Simulation summary

[SevenNet-0 (machine-learned potential)] Bi3 In5 [I4/mcm, tetragonal], under uniaxial strain of -1.5% in the [110] direction: strain energy = 0.174 meV atom⁻¹, uniaxial stress (+ tensile, − compressive) = -0.123 GPa
[WC] Co1 Fe2 Pt1 [Pmmm, orthorhombic]: magnetic moment per atom = 1.84 μ_B/atom